DFT results

Crystal  Case  Method  Quadrupole coupling eQVzz/h of ²⁷Al [MHz]  Net spin on the atom (in its Voronoi cell) [electrons]
wurtzite aluminum nitride  Zn replacing Al (Zn_Al), charge +1, spin 1, about Cs symmetry, nucleus: Al with 4 N at 1.87 to 1.90 Å, 1.9 Å from the atom with the most spin, mean of 2 alike  PBEsol on HSE06 geometries  2.75  0.002